crystal  theory  work of separation per unit area [J/m2]  shortest interfacial contact distance [Å]  interface dipole Δ [eV]
P4$_{2}$/nmc zirconia (100) on F$\bar{4}$3m boron nitride (110)  r²SCAN+rVV10  2.44  1.53  -2.71